First-principles data

CoGaGe (P4/nmm, tetragonal) by rSCAN → electronic density of states near the Fermi level (within about 0.2 eV) 0.307 states/eV per atom, near-E_F spin polarization 15.43 %, largest local spin magnetic moment μ_spin 0.694 Bohr magnetons
Ta₅Mn₄Ni (P4/mmm, tetragonal) by GAM → electronic density of states near the Fermi level (within about 0.2 eV) 0.644 states/eV per atom
In₄AlPBi₄ (Imm2, orthorhombic), fixed In₄AlPSb₄ cell by r²SCAN → electronic density of states near the Fermi level (within about 0.2 eV) 0.048 states/eV per atom
Li₂RhGa (F4̄3m, cubic), under biaxial strain of +2.4% in the (001) plane by PBEsol → electronic density of states near the Fermi level (within about 0.2 eV) 0.337 states/eV per atom, mean Fermi velocity ⟨v_F⟩ 7.493 10⁵ m/s, mean in-plane stress σ_∥ (positive = tensile) 2.411 GPa